First-principles data

r2SCAN+rVV10//rev-vdW-DF2 predicts that SiFI* dissociation to SiI* + F* over the hexagonal MoSi2(10-11) surface with Si termination (remark: the same calculation in rev-vdW-DF2 missed its lab check; the surface itself rearranges) has an Ea from the adsorbed reactant of 0.54 eV.
DD-r2SCAN gives Cu on Ga's site in wurtzite GaN [P63mc] (net spin 3 μB at charge +1 and 2 μB at charge 0) (remark: such barriers missed their lab check, and real ones can be far lower) a classical hole capture barrier at charge 0 from the configuration coordinate diagram of 0.02 eV and a non-radiative hole-capture barrier by Marcus theory, starting from charge state 0 of 0.02 eV.
r2SCAN + a Boltzmann size-effect model predicts that rock-salt yttrium monosulfide ((111)-oriented single crystal, current direction [10-1], completely diffuse boundary scattering at the surfaces) (remark: not checked against measurements; its bulk resistivity comes from a calculation that missed its lab check) has a thin-film resistivity at 295 K and 5 nm thickness of 34.7 micro-ohm cm, a thin-film resistivity at 295 K and 10 nm thickness of 28.8 micro-ohm cm and a thin-film resistivity at 295 K and 20 nm thickness of 26.0 micro-ohm cm.
r2SCAN+rVV10 predicts that restructured clean m-HfO2(001) after substituting 2 Br for each of 5.7 O atoms per nm² (surface unit cell of 1.05 nm²) (remark: a rebuilt layer, which a real surface needn't reach; from a provisional projection) has a mean ICOHP for Br-Hf pairs where the added Br binds to 2 Hf of -3.05 eV and an average Br–Hf ICOBI of added Br atoms coordinated to 2 Hf of 0.51.
harmonic transition-state theory on rev-vdW-DF2 gives scission of surface-bound Si(CH3)(OH) into surface-bound CH3 and SiOH on Ru(0001) (remark: this method missed its lab check on barriers) a log10 k_fwd (s⁻¹) at 200 °C of 9.0, a log10 k_fwd (s⁻¹) at 300 °C of 9.8, a log10 k_fwd (s⁻¹) at 400 °C of 10.3 and a log10 of the backward rate constant in site⁻¹ s⁻¹ at 300 °C and unit coverages of 5.8.
r2SCAN-D4//ωB97X-D3(BJ) gives the product complex of the gas-phase reaction Mo(N(CH3)2)4 + SiH3OH → Mo(N(CH3)2)3(OSiH3) + HN(CH3)2 (singlet; second reactant: a molecular model of a lone silanol, in its smallest model; surface modeled: silica) (remark: not checked against measurements) an enthalpy relative to the separated reactants at 298 K of -57.2 kJ mol⁻¹.
optB88-vdW//PBE0-D3(BJ) gives the gas-phase reaction Co(Me-amd)2 → CoH(Me-amd) + CH3NC(CH3)NCH2 (Me-amd: N,N'-dimethylacetamidinate) (remark: not checked against measurements; a ground state's spin is unsure) a molar reaction enthalpy at 298 K of 249.6 kJ mol⁻¹.
transition-state theory on r2SCAN+rVV10 gives the reaction RuCpEt(CO)2 → C9H9O2Ru* + H* (by C-H scission; RuCpEt(CO)2 = dicarbonyl(cyclopentadienyl)(ethyl)ruthenium) on bare W(110) surface (1.13 nm² supercell, gas pressure 10 Pa) (remark: this method missed its lab check on sticking probabilities) a kB T² d ln k/dT for the reaction from the adsorbed state at 250 °C of 0.10 eV, a log10 of the prefactor of the reaction from the adsorbed state in s⁻¹ at 250 °C of 13.1, a log10 k_fwd (k_fwd in s⁻¹, adsorbed reactant) at 250 °C of 12.2, a decadic logarithm of the reverse reaction rate constant, k in s⁻¹, at 250 °C of 4.3 and a log10 of the reaction probability at 250 °C of 0.0.
ωB97M-V//PBE0-D3(BJ) gives the gas-phase reaction B2H6 → 2 BH3 (remark: not checked against measurements) a dissociation enthalpy at 298 K of 165.6 kJ mol⁻¹, a reaction free energy at 298 K and 1 bar of 123 kJ mol⁻¹, a reaction free energy at 500 K and 1 bar of 93 kJ mol⁻¹ and a reaction free energy at 700 K and 1 bar of 63 kJ mol⁻¹.
optB88-vdW//rev-vdW-DF2 predicts that CH3CH2CH adsorbed on the Ni(111) surface (remark: the same calculation in rev-vdW-DF2 missed its lab check) has a formation energy referenced to gas-phase CH4 and H2 of 1.89 eV.
HSE gives F substituting for As in cubic boron arsenide (defect charge -1, 1 unpaired spin, with off-site relaxation of F) a shortest F–B distance among the neighbors of F and of its initial site of 1.38 Å, a stretching constant k(F–B) for the nearest B among atoms neighboring F or its starting site of 25.2 eV/Å², a F–B distance for the 2nd nearest B atom among the neighbors of F and of its initial site of 2.63 Å, a F–B stretching force constant for the 2nd nearest B atom among the neighbors of F and of its initial site of 1.4 eV/Å², a F–B distance (3rd to 4th nearest B among the neighbors of F and of its initial site) of 2.64 Å and a F–B stretching force constant for the 3rd to 4th nearest B among the neighbors of F and of its initial site of 0.9 eV/Å².
ωB97M-V//ωB97X-D3(BJ) predicts that gaseous InMe2(NCO) (name: (isocyanato)dimethylindium) has an In 5p component of the MO hosting the attached electron after geometry relaxation of the anion of 44 %, an In 5s component of the MO hosting the attached electron after geometry relaxation of the anion of 24 %, a C 2p component of the MO hosting the attached electron after geometry relaxation of the anion of 13 %, a H 1s component of the MO hosting the attached electron after geometry relaxation of the anion of 4 %, a proportion of the additional electron's orbital in the relaxed negative ion not described by the free atoms' occupied shells of 8 % and a root-mean-square orbital radius r_rms of the excess electron (relaxed anion) of 2.2 Å.
r2SCAN+rVV10 gives one gold atom on an unsupported GaSe monolayer with one selenium vacancy on the upper side (landing site for approach from below) (remark: this method missed its lab check) a signed height from the midplane of the layer, positive above of -4.27 Å.
LC-ωPBE-D3(BJ)/SMD//B3LYP-D4 gives HF2⁻-induced splitting of Si(OH)F2-OSiH3 (SiO2 model cluster) at its Si–O bond under aqueous conditions (with 4 extra explicit water molecules and 1 M etchant, via an associative route) (remark: this method missed its lab check) a complexation free energy at 25 °C (reactant complex minus separated reactants) of 20.6 kJ mol⁻¹, a ΔG_TS1 vs. isolated reactants (Si–F bond making plus 2 H transfers, T = 25 °C) of 30.1 kJ mol⁻¹, a Gibbs free energy of the first intermediate (adduct) relative to the separated reactants at 25 °C of -3.6 kJ mol⁻¹, a free energy of the Si–F bond-forming/H-transfer transition state TS2 at 25 °C relative to the reactants at infinite separation of 29.0 kJ mol⁻¹, a Gibbs energy ΔG of the 2nd intermediate (addition complex) relative to the infinitely separated reactants at 25 °C of 10.7 kJ mol⁻¹ and a relative free energy ΔG of the adduct INT3 at 25 °C with the separated reactants as reference of 2.5 kJ mol⁻¹.
PBE0-D3(BJ)//ωB97X-D3(BJ) predicts that the gas-phase dissociative ionization e⁻ + HfCpH2 → HfH2⁺ + Cp + 2 e⁻ (remark: not checked against measurements) has a thermochemical threshold Eth(0 K) of 11.78 eV.
ωB97X-D3(BJ) gives gaseous SeBr2 (name: selenium dibromide) a Hirshfeld charge of the selenium atom of 0.10 e and a Hirshfeld charge on each Br atom of -0.05 e.
B2GP-PLYP-D3(BJ)//ωB97X-D3(BJ) predicts that the gas-phase dissociative electron attachment e⁻ + Nb(NtBu)(NEt2)2 → Nb(NtBu)(NEt2) + NEt2⁻ (remark: not checked against measurements; a ground state's spin is unsure) has a thermochemical threshold Eth(0 K) of 3.42 eV.
one-shot HSE06 on r2SCAN+rVV10 orbitals and geometries gives the 3-cation-layer rutile (P42/mnm) TiO2(001) slab in vacuum (adsorbates: none, symmetry: constrained) (remark: not checked against measurements; these methods wrongly put other TiO2 phases below rutile; keeps its phase only while its symmetry is held) a total energy minus that of the bulk rutile (P42/mnm) phase of 1880.8 meV per cation.
RPBE on r2SCAN+rVV10 geometries gives isolated Mo atom on defective free-standing ML 1H-MoSe2 (one V_Se, upper Se sublayer) (remark: the same calculation in r2SCAN+rVV10 missed its lab check) an E_sheet + E_free atom − E_sheet+atom at the most stable site of 3.22 eV and an energy at the most stable site relative to an adatom on the pristine sheet of -2.75 eV.
GGA-PBEsol gives a superlattice of alternating (001) layers of perovskite SrTiO3 and BaTiO3 (2 and 2 cation planes in turn, stress-free, space group Cm, pseudocubic axes a ≤ b) (remark: the same calculation in r2SCAN+rVV10 missed its lab check; the cell is polar, so this may be a frozen ferroelectric's response; its symmetry isn't settled; omits the quantum motion that keeps real SrTiO3 non-polar) a frequency of the a-polarised soft phonon of 118 1/cm, a soft-mode frequency along the b axis of 118 1/cm, a frequency of the soft mode polarized along c of 116 1/cm, a fractional soft-mode contribution to ε_ion along a of 0.40, a relative contribution of the soft mode to the lattice dielectric constant along b of 0.40 and a soft-mode share of the c-axis lattice permittivity of 0.13.
harmonic transition-state theory on rev-vdW-DF2 predicts that the surface reaction MoO(NH3)(OH)(ads) → MoO(NH3)(ads) + OH(ads) on Mo/N-terminated β-Mo2N(001) (remark: this method missed its lab check on barriers) has a log10 k_fwd (s⁻¹) at 200 °C of 1.9, a log10 k_fwd (s⁻¹) at 300 °C of 3.8, a log10 k_fwd (s⁻¹) at 400 °C of 5.0 and a log10 of the backward rate constant in site⁻¹ s⁻¹ at 300 °C and unit coverages of 12.2.
rev-vdW-DF2 with HSE06 band edges gives Sb substituting for As in zinc-blende indium arsenide (using elemental reference phases for the atomic chemical potentials) (remark: not checked against measurements) a formation energy (EF = Eg/2) of 0.56 eV and an equilibrium charge state for a mid-gap Fermi level of 0.00 e.
ωB97M-V//ωB97X-D3(BJ) predicts that the gas-phase dissociative ionization e⁻ + GaH3(OMe2) → GaH2(OMe2)⁺ + H + 2 e⁻ (remark: not checked against measurements) has a thermochemical threshold Eth(0 K) of 8.95 eV.
r2SCAN+rVV10//rev-vdW-DF2 gives the reaction CH2NH* → CHNH* + H* on Al/Co-terminated CoAl(110) (remark: not checked against measurements; the slab's lower magnetic state isn't used) a surface reaction energy ΔE, each adsorbate in its own cell of -0.50 eV.
r²SCAN gives an extra Sr atom in amorphous SiO2 (charge +1, mean over cells' lowest sites) (remark: a learned potential made the glass; charge or spin leaves the guest in some cells) a Bader charge of Sr of 1.60 e and a total magnetic moment of 1 Bohr magnetons.
r2SCAN+rVV10 gives the reaction OH* + MeSO3H → O3SMe* + H2O (surface group's replacement) on wurtzite ZnO(0001) with a bridging hydroxyl coverage of 5.6 OH/nm² (surface cell area 1.08 nm²) (remark: the polar slab has an unscreened field; the product isn't quite the equation's) an interatomic distance of the newly created Zn-O bond in the reaction product of 2.16 Å.
PBEsol on rescaled r2SCAN geometries predicts that a suspended (110)-oriented film, 0.27 nm in thickness, of iridium (Ir) [No. 225] (2 monolayers) has an electronic density of states at the Fermi energy, N(EF) of 1.00 states/(eV atom).
RPBE on r2SCAN geometries predicts that a neutral vacancy on the Nb sublattice in niobium nitride (NbN) [No. 187] (remark: not checked against measurements) has a formation energy relative to bulk Nb of 3.07 eV.
B2GP-PLYP-D3(BJ)//ωB97X-D3(BJ) gives dissociative electron ionisation of an isolated SnF2(OH)2 molecule into SnF2(OH)⁺, neutral OH and 2 outgoing electrons (remark: not checked against measurements) a thermochemical threshold Eth(0 K) of 13.06 eV.
ωB97M-V/SMD//B3LYP-D4 gives OH⁻-induced Si–C bond scission in SiF3–CH3 (low-k OSG cluster model) in aqueous solution (with 2 extra explicit water molecules and 1 M etchant, via an associative route) (remark: this method missed its lab check; the change with temperature is unreliable) a Gibbs free energy barrier at 80 °C (largest rise from the reactants or any preceding minimum) of 143.0 kJ mol⁻¹ and a per-bond log10 TST rate (rate in s⁻¹) for 1 M etchant at T = 80 °C of -8.3.
harmonic transition-state theory on RPBE//rev-vdW-DF2 predicts that the Al3Ti(110) surface reaction AlH(N(CH3)2) → AlH + N(CH3)2 (Al termination, all species adsorbed) has a log10 k_fwd (s⁻¹) at 200 °C of 5.3, a log10 k_fwd (s⁻¹) at 300 °C of 6.8, a log10 k_fwd (s⁻¹) at 400 °C of 7.8 and a log10 of the backward rate constant in site⁻¹ s⁻¹ at 300 °C and unit coverages of 8.9.
B3LYP-D4/C-PCM predicts that the second transition state in the aqueous cleavage of the Si-N bond of Si(NH2)3-N(SiH3)2 (a cluster model of silicon nitride) by HO2⁻ (keeping its O-O bond) (3 further explicit waters, etchant at 1 mol/L, associative path; at this point: Si-N breaks and H transfer) has a Si-N bond distance (bond to the leaving group) of 2.449 Å and a magnitude of the imaginary vibrational frequency of 165 1/cm.